Simulation summary

Ru(acac)2(CO)2 adsorbed on Ru(0001) precovered with 5.0 O per nm², 1.59 nm² cell, acac: acetylacetonate
functional: rev-vdW-DF2
net Bader charge of the adsorbate: -0.64 e
ΔΦ (after minus before adsorption): -1.33 eV
highest harmonic vibrational frequency of the adsorbate: 3115 1/cm